DFT results

## orthorhombic Cs₂Se (space group Pnma), (001) slab, 21.4 Å film
r²SCAN results
CBM depth below vacuum: 0.80 eV